Task: estimate the r2SCAN+rVV10 result for orthorhombic LiBN (space group #71).
Answer: ΔE$_{f}$ -0.88 eV per atom

Task: estimate the PBEsol result for monoclinic Na$_{2}$SrGeSb$_{2}$(PO$_{4}$)$_{6}$ (space group #15).
Answer: bulk modulus K 46 GPa